Relaxed structures from a DFT study of the fcc Cu(111) / 15.1 O atoms per nm² / fcc Cu(111) junction

They can include metastable forms and reference structures, such as a clean host or a free molecule. Learned potentials proposed many of the starting structures, and made any amorphous part.

One of the parted halves (Cu57O6), relaxed in r2SCAN with the first 24 atoms held:
63
Lattice="8.7589 0 0 -4.3794 7.5854 0 0 0 33" pbc="T T F"
Cu 2.937 0.003 24.063
Cu 7.316 0.003 24.063
Cu 0.747 1.267 24.063
Cu 5.127 1.267 24.063
Cu -1.442 2.531 24.063
Cu 2.937 2.531 24.063
Cu 0.747 3.796 24.063
Cu 5.127 3.796 24.063
Cu -1.442 5.06 24.063
Cu 2.937 5.06 24.063
Cu -3.632 6.324 24.063
Cu 0.747 6.324 24.063
Cu 1.477 0.003 26.128
Cu 5.857 0.003 26.128
Cu -0.713 1.267 26.128
Cu 3.667 1.267 26.128
Cu 1.477 2.531 26.128
Cu 5.857 2.531 26.128
Cu -0.712 3.796 26.128
Cu 3.667 3.796 26.128
Cu -2.902 5.06 26.128
Cu 1.477 5.06 26.128
Cu -0.713 6.324 26.128
Cu 3.667 6.324 26.128
O -0.541 2.01 16.676
O -0.176 5.575 16.74
O 4.61 3.626 16.903
Cu -0.387 3.798 16.866
Cu 0.885 1.446 17.616
Cu 3.595 2.259 17.614
Cu 3.828 5.091 17.603
Cu 1.367 6.087 17.579
Cu -1.238 6.726 17.626
Cu 6.848 1.542 17.764
Cu 6.164 3.96 17.924
O 3.039 6.689 18.042
Cu 1.753 3.749 18.057
O 2.489 0.765 18.177
O 5.247 1.187 18.604
Cu -0.739 3.795 19.709
Cu 1.484 0.007 19.92
Cu 3.612 3.811 19.893
Cu 3.656 6.359 19.894
Cu -0.684 1.302 19.965
Cu 3.65 1.261 20.006
Cu 5.864 2.58 19.965
Cu -2.939 5.106 19.978
Cu 1.426 5.052 20.032
Cu -0.739 6.246 20.006
Cu 1.453 7.512 19.971
Cu 1.43 2.539 20.066
Cu 0.016 -0.001 21.964
Cu 2.209 1.259 22.023
Cu 6.579 1.263 22.01
Cu -0.02 2.54 22.02
Cu 4.387 2.544 22
Cu -2.177 3.798 21.972
Cu 2.215 3.796 22.031
Cu -0.004 5.043 22.023
Cu 4.369 5.073 21.984
Cu -2.193 6.338 22.019
Cu 2.201 6.335 22.007
Cu 0.013 7.576 22.017

One of the parted halves (Cu56O5), relaxed in r2SCAN with the first 24 atoms held:
61
Lattice="8.7589 0 0 -4.3794 7.5854 0 0 0 33" pbc="T T F"
Cu 2.92 0 6.5
Cu 7.299 0 6.5
Cu 0.73 1.264 6.5
Cu 5.109 1.264 6.5
Cu -1.46 2.528 6.5
Cu 2.92 2.528 6.5
Cu 0.73 3.793 6.5
Cu 5.109 3.793 6.5
Cu -1.46 5.057 6.5
Cu 2.92 5.057 6.5
Cu -3.65 6.321 6.5
Cu 0.73 6.321 6.5
Cu 1.46 0 8.564
Cu 5.839 0 8.564
Cu -0.73 1.264 8.564
Cu 3.65 1.264 8.564
Cu 1.46 2.528 8.564
Cu 5.839 2.528 8.564
Cu -0.73 3.793 8.564
Cu 3.65 3.793 8.564
Cu -2.92 5.057 8.564
Cu 1.46 5.057 8.564
Cu -0.73 6.321 8.564
Cu 3.65 6.321 8.564
Cu 0.006 0.001 10.585
Cu 4.417 0.013 10.619
Cu 2.204 1.263 10.582
Cu 6.583 1.277 10.631
Cu -0.003 2.546 10.643
Cu 2.179 3.781 10.614
Cu 4.396 5.039 10.616
Cu -2.156 6.308 10.589
Cu 2.191 6.329 10.603
Cu 4.4 2.537 10.652
Cu 6.554 3.786 10.685
Cu 0.02 5.055 10.659
Cu 2.956 0.004 12.593
Cu 0.758 1.257 12.613
Cu 2.904 2.503 12.616
Cu 2.892 5.088 12.576
Cu -3.594 6.338 12.59
Cu 2.95 7.56 12.63
Cu 5.139 1.284 12.691
Cu -1.42 2.511 12.733
Cu -1.438 5.036 12.678
Cu 0.736 6.33 12.725
Cu 0.745 3.785 12.776
Cu 5.085 3.816 12.818
Cu 1.572 0.034 14.588
O 5.078 1.539 14.607
Cu 2.727 3.89 14.729
Cu 3.835 6.221 14.73
O 4.457 4.371 14.766
Cu 4.06 0.087 14.883
Cu 6.727 0.884 14.887
O 0.947 3.673 14.937
Cu -0.171 5.113 14.95
Cu -2.656 5.161 14.904
Cu 0.2 2.019 14.957
O 8.374 0.36 15.505
O -1.388 6.355 15.577

One of the parted halves (Cu64O5), relaxed in r2SCAN with the first 24 atoms held:
69
Lattice="8.7589 0 0 -4.3794 7.5854 0 0 0 33" pbc="T T F"
Cu 2.937 0.003 24.063
Cu 7.316 0.003 24.063
Cu 0.747 1.267 24.063
Cu 5.127 1.267 24.063
Cu -1.442 2.531 24.063
Cu 2.937 2.531 24.063
Cu 0.747 3.796 24.063
Cu 5.127 3.796 24.063
Cu -1.442 5.06 24.063
Cu 2.937 5.06 24.063
Cu -3.632 6.324 24.063
Cu 0.747 6.324 24.063
Cu 1.477 0.003 26.128
Cu 5.857 0.003 26.128
Cu -0.713 1.267 26.128
Cu 3.667 1.267 26.128
Cu 1.477 2.531 26.128
Cu 5.857 2.531 26.128
Cu -0.712 3.796 26.128
Cu 3.667 3.796 26.128
Cu -2.902 5.06 26.128
Cu 1.477 5.06 26.128
Cu -0.713 6.324 26.128
Cu 3.667 6.324 26.128
O 4.503 0.669 15.136
Cu 3.559 2.094 15.72
Cu 6.138 0.131 15.752
Cu -0.731 6.819 15.837
O 2.509 3.54 15.858
Cu 3.101 5.231 15.911
O 3.419 7.002 16.115
O -1.402 5.292 16.533
O 7.349 2.41 16.755
Cu 6.483 3.833 17.691
Cu 4.372 7.566 17.749
Cu 2.191 3.736 17.778
Cu 0.039 5.068 17.832
Cu 2.234 1.229 17.872
Cu 0.071 2.496 17.86
Cu 2.164 6.333 17.916
Cu -2.25 6.358 17.885
Cu 4.396 0.031 17.974
Cu 6.507 1.253 17.956
Cu 4.37 2.533 17.992
Cu 4.355 5.037 18.007
Cu 1.428 0.001 19.88
Cu -0.718 1.26 19.937
Cu 1.466 2.539 19.895
Cu -0.731 3.794 19.907
Cu 1.454 5.037 19.88
Cu 5.845 5.044 19.93
Cu 3.645 1.255 19.998
Cu 5.848 2.556 19.951
Cu 3.631 3.793 19.989
Cu -0.736 6.308 19.959
Cu 3.641 6.343 19.965
Cu 1.459 7.584 19.976
Cu 0.012 0.006 22.01
Cu 2.186 1.269 22.004
Cu 6.579 1.269 22.005
Cu 0.012 2.533 21.988
Cu 4.39 2.529 22.028
Cu -2.174 3.801 21.998
Cu 2.193 3.791 22.01
Cu 0.012 5.057 21.996
Cu 4.39 5.064 22.018
Cu -2.191 6.334 21.992
Cu 2.194 6.307 22.01
Cu 0.007 7.58 22.031

One of the parted halves (Cu63O5), relaxed in r2SCAN with the first 24 atoms held:
68
Lattice="8.7589 0 0 -4.3794 7.5854 0 0 0 33" pbc="T T F"
Cu 2.92 0 6.5
Cu 7.299 0 6.5
Cu 0.73 1.264 6.5
Cu 5.109 1.264 6.5
Cu -1.46 2.528 6.5
Cu 2.92 2.528 6.5
Cu 0.73 3.793 6.5
Cu 5.109 3.793 6.5
Cu -1.46 5.057 6.5
Cu 2.92 5.057 6.5
Cu -3.65 6.321 6.5
Cu 0.73 6.321 6.5
Cu 1.46 0 8.564
Cu 5.839 0 8.564
Cu -0.73 1.264 8.564
Cu 3.65 1.264 8.564
Cu 1.46 2.528 8.564
Cu 5.839 2.528 8.564
Cu -0.73 3.793 8.564
Cu 3.65 3.793 8.564
Cu -2.92 5.057 8.564
Cu 1.46 5.057 8.564
Cu -0.73 6.321 8.564
Cu 3.65 6.321 8.564
Cu 4.384 0.006 10.612
Cu 2.194 1.267 10.627
Cu 6.579 1.258 10.624
Cu 0.011 2.519 10.61
Cu 4.395 2.533 10.626
Cu -2.185 3.791 10.617
Cu 2.2 3.795 10.612
Cu 0.003 5.063 10.611
Cu 4.401 5.058 10.642
Cu -2.189 6.324 10.635
Cu 2.193 6.318 10.618
Cu -4.365 7.582 10.623
Cu 2.93 0.002 12.676
Cu 0.762 1.259 12.71
Cu 5.139 1.263 12.683
Cu -1.44 2.527 12.651
Cu 2.939 2.544 12.669
Cu 0.738 3.79 12.651
Cu 5.132 3.777 12.744
Cu 2.942 5.05 12.656
Cu -1.46 5.06 12.662
Cu 0.726 6.345 12.683
Cu 2.944 7.555 12.671
Cu -3.637 6.344 12.752
Cu 1.439 5.101 14.643
Cu -0.678 1.206 14.654
Cu 3.725 1.281 14.679
Cu -0.71 3.789 14.679
Cu -0.676 6.338 14.731
Cu 5.866 2.549 14.794
Cu 1.405 2.605 14.768
Cu 3.683 3.752 14.784
Cu 5.841 4.992 14.769
Cu 3.649 6.288 14.789
Cu 1.451 7.569 14.76
Cu 1.416 0.008 14.918
O 2.326 1.43 15.87
O 6.655 1.215 16.004
O 2.89 4.982 16.042
O -2.132 6.173 16.041
Cu -1.025 2.44 16.825
Cu 1.432 4.217 16.88
Cu -1.098 4.95 16.869
O -0.086 3.699 17.73

One of the parted halves (Cu57O5), relaxed in r2SCAN with the first 24 atoms held:
62
Lattice="8.7589 0 0 -4.3794 7.5854 0 0 0 33" pbc="T T F"
Cu 2.937 0.003 24.063
Cu 7.316 0.003 24.063
Cu 0.747 1.267 24.063
Cu 5.127 1.267 24.063
Cu -1.442 2.531 24.063
Cu 2.937 2.531 24.063
Cu 0.747 3.796 24.063
Cu 5.127 3.796 24.063
Cu -1.442 5.06 24.063
Cu 2.937 5.06 24.063
Cu -3.632 6.324 24.063
Cu 0.747 6.324 24.063
Cu 1.477 0.003 26.128
Cu 5.857 0.003 26.128
Cu -0.713 1.267 26.128
Cu 3.667 1.267 26.128
Cu 1.477 2.531 26.128
Cu 5.857 2.531 26.128
Cu -0.712 3.796 26.128
Cu 3.667 3.796 26.128
Cu -2.902 5.06 26.128
Cu 1.477 5.06 26.128
Cu -0.713 6.324 26.128
Cu 3.667 6.324 26.128
O 0.343 5.69 16.705
O -0.025 2.124 16.82
O 5.765 3.546 17.017
Cu 0.252 3.925 17.023
Cu 1.943 6.051 17.449
Cu 1.635 1.658 17.464
Cu 8.286 0.517 17.576
Cu 4.537 2.376 17.631
Cu -0.425 7.022 17.608
Cu 4.786 4.902 17.651
O 3.283 1.076 17.95
O 3.689 6.343 17.879
Cu 7.092 2.658 18.036
Cu 2.465 3.81 18.086
Cu 3.623 1.247 19.948
Cu 1.444 5.063 19.937
Cu 3.661 6.325 19.904
Cu 1.443 7.578 19.886
Cu 1.436 0.006 19.96
Cu 8.005 1.297 19.96
Cu 5.812 2.505 20.025
Cu 1.432 2.557 19.965
Cu -0.724 3.812 19.963
Cu 3.712 3.792 20.049
Cu -2.88 5.053 19.969
Cu -0.735 6.299 19.981
Cu 4.393 0.01 21.99
Cu 8.758 0 21.987
Cu 6.571 1.247 22.012
Cu 2.188 1.267 22.001
Cu 0.004 2.526 22.019
Cu 4.378 2.513 22.036
Cu -2.187 3.795 22.023
Cu 2.191 3.803 22.014
Cu 0.011 5.063 22.015
Cu 4.392 5.076 22.017
Cu -2.181 6.331 22.004
Cu 2.204 6.33 21.972
